Computed values

Task: estimate the DFT (r2SCAN) result for intermetallic MnNi15Sn4 in P4/mmm.
Answer: sizes of spin moments (with spin-orbit coupling, Mn) 3.61 μB and net spin moment (with spin-orbit coupling) 7.13 μB per formula unit

Task: estimate the DFT (r2SCAN) result for SrNiIrGe2 in I-4m2.
Answer: sizes of spin moments (with spin-orbit coupling, Ni) 0.36 μB

Q: What does DFT (r2SCAN) give for VAuGa in C2/m?
A: The sizes of spin moments (with spin-orbit coupling, V) is 1.79 μB.

Q: What does DFT (r2SCAN) give for CaPaF6 in Fm-3m?
A: The sizes of spin moments (with spin-orbit coupling, Pa) is 0.75 μB and the net spin moment (with spin-orbit coupling) is 0.95 μB per formula unit.

Task: estimate the r²SCAN+U result for calcium neptunium molybdenum oxide (Ca2NpMoO6) in P21/c.
Answer: sizes of spin moments (with spin-orbit coupling, Np) 1.84 μB, sizes of spin moments (with spin-orbit coupling, Mo) 1.68 μB and net spin moment (with spin-orbit coupling) 4.88 μB per formula unit

Q: What does DFT (r2SCAN) give for PaCo2Ni in P4/mmm?
A: The sizes of spin moments (with spin-orbit coupling, Pa) is 0.26 μB, the sizes of spin moments (with spin-orbit coupling, Co) is 0.56 μB and the net spin moment (with spin-orbit coupling) is 0.69 μB per formula unit.

Q: What does DFT (r2SCAN) give for intermetallic Hf3Ti2Rh3 in P63/mcm?
A: The sizes of spin moments (with spin-orbit coupling, Ti) is 0.36 μB.

Q: What does DFT (r2SCAN) give for intermetallic Hf2MoCo in Fm-3m?
A: The sizes of spin moments (with spin-orbit coupling, Co) is 1.08 μB.

Q: What does r²SCAN+rVV10 give for nickel manganese telluride (NiMnTe2) in P21/c?
A: The sizes of spin moments (with spin-orbit coupling, Ni) is 0.34 μB, the sizes of spin moments (with spin-orbit coupling, Mn) is 3.85 μB and the net spin moment (with spin-orbit coupling) is 3.21 μB per formula unit.

Q: What does DFT (r2SCAN) give for IK2NiO6 in C2/m?
A: The sizes of spin moments (with spin-orbit coupling, Ni) is 0.81 μB.

Q: What does r²SCAN+U give for barium ytterbium tungsten oxide (Ba2YbWO6) in P-1?
A: The sizes of spin moments (with spin-orbit coupling, Yb) is 0.51 μB, the sizes of spin moments (with spin-orbit coupling, W) is 0.29 μB and the net spin moment (with spin-orbit coupling) is 0.08 μB per formula unit.

Task: estimate the r²SCAN+U result for As6Cu7O24Pb2 in P-1.
Answer: sizes of spin moments (with spin-orbit coupling, Cu) 0.73 μB and net spin moment (with spin-orbit coupling) 1.00 μB per formula unit

Q: What does r²SCAN+U give for Fr2TlVF6 in R-3m?
A: The sizes of spin moments (with spin-orbit coupling, V) is 1.55 μB and the net spin moment (with spin-orbit coupling) is 2.00 μB per formula unit.

Q: What does DFT (r2SCAN) give for sodium calcium neptunium fluoride (Na2CaNpF8) in I-4m2?
A: The sizes of spin moments (with spin-orbit coupling, Np) is 2.52 μB and the net spin moment (with spin-orbit coupling) is 2.88 μB per formula unit.

Q: What does DFT (r2SCAN) give for Cs3Cm(PO4)2 in P-3m1?
A: The sizes of spin moments (with spin-orbit coupling, Cm) is 6.25 μB.

Task: estimate the r²SCAN+U result for silver cadmium plutonium oxide (AgCdPuO5) in C2/c.
Answer: sizes of spin moments (with spin-orbit coupling, Pu) 0.98 μB